KYS2 (R-3m), As substituting for S, 7.14% As | DFT-PBE | total magnetic moment per cell: 0.999 μ_B | largest on-site spin moment: 0.293 μ_B
ordered Sn1.5Si1.5N4 (P-6), S-on-N substitution (next to 3 Si), sublattice concentration 1/16 | mBJ | calculated largest energy gap near the Fermi level: 1.907 eV | calculated E_gap (HOMO-LUMO): 0.000 eV